Calculated properties

r²SCAN run on tetragonal VPd₁₄Ga (space group P4/mmm) finished: cell length a = 5.520 angstrom, c = 7.714 angstrom
SevenNet-l3i5 (machine-learned potential) run on tetragonal CsAgCl₃ (space group I4/mmm), neutral missing Cl atom (VCl) (5-fold site), 40-atom supercell, referenced to the pure elements finished: formation enthalpy = 1.02 eV
PBEsol run on rutile-type CaCl₂ finished: theoretical minimum direct band gap = 5.245 eV [observed: CaCl2 (Pnnm): band gap 10.5 eV (single crystal, XPS and quantum yield)]
r²SCAN run on YVN2 (space group P63/mmc), (11-20) surface, 7.7 Å film (remark: doubtful) finished: maximum atom-resolved spin moment = 1.134 μ_B
r²SCAN run on tetragonal Y₃TiGa₁₂ (space group P4/mmm), neutral missing Ga atom (VGa) (site 2 of 5), 32-atom supercell, referenced to the pure elements (remark: doubtful) finished: formation enthalpy = 0.35 eV
PBEsol run on YPt2Zn (space group P4/mmm), neutral Pt-on-Y antisite, 32-atom cell, from the pure elements finished: formation enthalpy = 2.41 eV
optB86b-vdW run on trigonal Pd₂SbTe₃ (space group P3̄), neutral native Te interstitial (Teᵢ), 36-atom supercell, referenced to the pure elements (remark: doubtful: it includes the strain energy of another functional's geometry) finished: formation enthalpy = 1.55 eV
SevenNet-0 (machine-learned potential) run on cubic Ir₃Si₇ (space group Im3̄m), neutral missing Si atom (VSi) (next to 3 Ir and 1 Si), 40-atom host supercell, Ir-rich regime finished: formation enthalpy = -0.03 eV
r²SCAN run on trigonal Pt₃NiAl₅ (space group P3m1), neutral Al-on-Ni antisite (AlNi), 36 atoms/cell finished: maximum host-atom displacement = 0.054 angstrom
r²SCAN run on orthorhombic Ba₄AgAuO₆ (space group Cmcm), P dopant on an O site (PO) (site 3 of 3), 1/12 substitution finished: theoretical energy gap between occupied and unoccupied states = 0.000 eV
PBEsol run on trigonal CoPt₂Ni₃(101̄0) slab (space group P3̄m1), 6.8 Å thin film finished: surface formation energy = 2.25 J/m^2
PBEsol run on Co2Pd2Ni5, (100) film, about 10 Å thick (on the ordered crystal's own axes), with Mn for the outermost Co finished: density of electronic states g(E) within roughly 0.2 eV on either side of the Fermi level = 1.160 states/eV per atom, spin polarisation in the vicinity of the Fermi level = -64.55 %, maximum atom-resolved spin moment = 3.937 μ_B